DFT results

Formula	System	Method	Remark	Result
a-SiO2 surface at a coverage of 4.1 OH/nm²	band of the antisymmetric C-H stretch of CH3 bonded to N (the higher in wavenumber of 2 such; one mode per cell) at the reacting site after the step (O)2Hf(NEtMe)2* + H2O → (O)2Hf(NEtMe)(OH)* + HNEtMe (earlier: Hf(NEtMe)4 binds at O-H and loses NEtMe as HNEtMe, then the grafted group loses NEtMe as HNEtMe to another O-H), computational cell 1.5 nm² in area	r2SCAN+rVV10	such values missed their lab check in r2SCAN+rVV10; one small patch, and a learned potential made the glass; the product may have lower forms	harmonic frequency ω 3077 cm⁻¹; anharmonic wavenumber estimated from a Morse potential 2942 cm⁻¹; harmonic wavenumber with deuterium substituted for hydrogen 2278 cm⁻¹
pristine β-Si3N4(0001)	band of the antisymmetric N-C stretch of CH3 bonded to N (mixed with the rock of CH3 bonded to N; one mode per cell) at the reacting site after the step SiMe3(NMe2) → SiMe3* + NMe2*, computational cell 1.5 nm² in area	rev-vdW-DF2	such values missed their lab check in r2SCAN+rVV10; the product may have lower forms	harmonic frequency ω 1163 cm⁻¹